Computed values

| Formula | Space group | Theory | Remark | Result |
|---|---|---|---|---|
| TiNbZn6 | #225 | r2SCAN | - | ΔH_f -0.22 eV atom⁻¹ |
| Y2Mn3RuGe4 | P-4m2 | r2SCAN | - | mean atomic volume 17.7 Å³ per atom |
| AgPbOBr | P4/nmm | r2SCAN+rVV10 | - | ΔH_f -0.78 eV atom⁻¹ |
| AuSbF8 | #2 | r2SCAN+D4 | - | ΔH_f -1.88 eV atom⁻¹ |
| PbMnO3 | R-3m | r2SCAN+U | - | density ρ 7.68 g cm⁻³; energy above the lowest-energy combination of other phases 51 meV per atom |
| Rb2CdBr2F2 | #139 | r2SCAN+rVV10 | - | ΔH_f -2.24 eV atom⁻¹ |
| SrRu2O6 | P-31m | r2SCAN | - | excess volume of the spin-polarised over the non-spin-polarised state 1.19 %; magnetic deformation Σ_M 1.01 % |
| Mn7Co3Ga2C2 | #139 | r2SCAN | - | density ρ 7.16 g cm⁻³; cohesive energy (E_coh) 4.26 eV atom⁻¹; N(E_F) 0.431 per eV per atom |
| orthorhombic SrF2 | - | PBEsol ΔSCF estimate, scaled to measurement | - | estimated position of the lowest-energy 4f–5d absorption of trivalent cerium 4.98 eV |
| NaBa2Ta3O10 | #119 | HSE06 | - | theoretical smallest direct gap 3.81 eV |
| half-Heusler NaMgP | - | HSEsol | - | mean atomic volume 20.7 Å³ per atom |
| AgCrTeO6 | #149 | PBE | - | theoretical VBM–CBM gap 0.00 eV |
| GdRh2B2C | #139 | r2SCAN | - | net magnetization 1.16 μB/atom |
| EuRe4B4 | #86 | r2SCAN | - | maximum local magnetic moment 6.59 μB; volume magnetization μ_0M 0.68 T; magnitude of the spin polarization at the Fermi level 22 %; energy of the lowest non-ferromagnetic order relative to the ferromagnetic state 3 meV per magnetic atom |
| UIr3B2 | P6/mmm | r2SCAN | the magnetic order is undecided | maximum local magnetic moment 2.08 μB; volume magnetization μ_0M 0.00 T; magnitude of the spin polarization at the Fermi level 0.0 %; energy of the lowest non-ferromagnetic order relative to the ferromagnetic state -1 meV per magnetic atom |
| BaBe2O3 | #194 | r2SCAN+rVV10 | - | density ρ 4.29 g cm⁻³; cohesive energy (E_coh) 5.97 eV atom⁻¹ |